First-principles data

RPBE//rev-vdW-DF2 gives the reaction Ru(C6H6)(chd)* → Ru(cyclo[CH2CHCHCHCHCH])(C6H6)* + H* on Ru(10-11) (chd: 1,3-cyclohexadiene) an energy barrier for the surface reaction from the adsorbed initial state of 1.04 eV and an E_a,app (from the gas-phase reactant) of 0.90 eV.